First-principles data

formula, symmetry, system, method, remark, result
Cr5Ga2C3, R-3m, -, PET-OMat-S (machine-learned potential), -, elastic constant C44 123.7 GPa; Poisson's ratio (Hill average) 0.233; longitudinal speed of sound in a polycrystal 6.872 km/s; transverse speed of sound in a polycrystal 4.053 km/s; elastic Debye temperature 606.9 K
BaBi4O12Sr, "C2/m, #12", +1.6% biaxial strain parallel to (001), r2SCAN, -, lattice constant a 12.66 Å; lattice constant b 9.869 Å; lattice constant c 5.539 Å; density 6.771 g/cm³; mean distance to the nearest neighbour 2.175 Å; shortest distance from Bi to its first shell of neighbours 2.109 Å
In4IrRh, "P4/mmm, #123", -, r2SCAN, -, density of states within about 0.2 eV of the Fermi level 0.502 states/eV per atom
Mn3N, "P6322, #182", +0.8% biaxial strain parallel to (10-10), r2SCAN, -, volume 12 Å³ per atom
Co2NbSi, "Fm-3m, #225", -, RPA@PBEsol, doubtful: it includes the strain energy of another functional's geometry, formation energy -0.3 eV per atom
AlSe2, P63/mmc, -, r2SCAN+rVV10, doubtful: it includes the strain energy of another functional's geometry, formation energy -0.5 eV per atom
GeMoO4, "P-421m, #113", -, TPSS, -, density of states within about 0.4 eV of the Fermi level 0.268 states/eV per atom; spin polarisation near the Fermi level 31.67 %; largest spin moment on one atom 1.700 μB
SrPbCl6, R-3m, -, HSE06+D3, -, mean electron effective mass 0.38 electron masses
AsF6Mo, "R-3, #148", -, r2SCAN50, -, calculated band gap 7.4 eV
LaAgSbF, P4/nmm, -1% uniaxial strain along [001], HSEsol, doubtful: the gap is so narrow that the bands may be crossed or inverted, calculated band gap 0.1 eV
ordered In0.5Al0.5S, "Cm, #8", -, r2SCAN, -, calculated smallest direct gap 1.248 eV
Ni3RuY4, "I4/mmm, #139", ordered I4/mmm structure with 42% unlike-atom pairs, OFR2, -, calculated band gap 0.0 eV
In2Al4As5Sb, P3m1, -, SCAN+rVV10, doubtful: it includes the strain energy of another functional's geometry, formation energy -0.4 eV per atom
AsCl3, R-3, at 1.5 GPa, GW (G0W0@PBEsol), -, calculated band gap 5.6 eV
MgHf2B6, P6/mmm, -, PBEsol, -, volume 10 Å³ per atom
HLi2PPb, "Cmcm, #63", -, SevenNet-0 (machine-learned potential), doubtful: it relaxed to a cell whose proportions differ from the given one's by over 8%, lowest optical phonon at the zone centre (negative if imaginary) -534.2 cm⁻¹
CInMoNb, "P-3m1, #164", -, rev-vdW-DF2, -, density of states within about 0.2 eV of the Fermi level 0.543 states/eV per atom
GePt3W2, "Cm, #8", -, r2SCAN, -, density 18.64 g/cm³; mean distance to the nearest neighbour 2.663 Å; lattice constant a 9.457 Å; lattice constant b 2.795 Å; lattice constant c 7.496 Å; β of the conventional cell 112.8 °
Al5As5InSb, "Cm, #8", -, r2SCAN+D3(BJ), doubtful: it includes the strain energy of another functional's geometry, formation energy -0.5 eV per atom
Ba3CoTa2O9, P-3m1, -, PBEsol, -, density of states within about 0.4 eV of the Fermi level 0.232 states/eV per atom; spin polarisation near the Fermi level -98.92 %; largest spin moment on one atom 2.584 μB
CdHgSSe, "Pmm2, #25", -, PET-OMat-S (machine-learned potential), -, volume 28 Å³ per atom
Br2FeI2Li, "C2, #5", -1.5% biaxial strain parallel to (001), HSEsol, -, mean electron effective mass 7.51 electron masses
AgCo3Fe, "Cmcm, #63", -, HISS, -, calculated band gap 0.0 eV
FeNi14Pt, "Amm2, #38", -1.5% biaxial strain parallel to (100), PBEsol, -, net magnetic moment 0.7 μB per atom
Cd3Zn5S6Se2, P3m1, -, M08-HX, -, calculated band gap 4.2 eV
Bi5Ir5Ta4, "I-4, #82", -, HSE06, -, formation energy -0.4 eV per atom
As2La4SbTe, "P2/m, #10", -, HSE06, -, calculated band gap 0.0 eV
TiNbPd4, C2/m, -, PBEsol, -, bulk modulus 203 GPa
orthorhombic InO4V, -, +1% biaxial strain parallel to (001), HSE06+BSE, -, binding energy of the lowest direct exciton 1.170 eV; energy of the lowest bright exciton 3.861 eV; refractive index at 589 nm with excitons 2.073
Ca2TaZrO6, R3, -, r2SCAN, -, calculated band gap 0.0 eV
half-Heusler TiPtGe, F-43m, +2.4% shear strain between [001] and [110], SCAN+rVV10, -, hole mass (harmonic mean over directions) 0.606 m_e; energy relative to the unstrained cell 2.492 meV/atom; shear stress 2.021 GPa
CoMnNi6, "Pmm2, #25", uniaxial [001] strain of -0.75%, MEAM (force field), -, "energy relative to the unstrained cell 0.459 meV/atom; uniaxial stress, positive in tension -1.765 GPa"